Calculated properties

Crystal; Space group; System; Functional; Result
orthorhombic NaO(110) surface; No. 64; 4.3 Å thick; N12-SX; calculated smallest direct gap 2.943 eV
orthorhombic Rb2Pt3S4; No. 69; -; HISS+SOC; calculated band gap 2.94 eV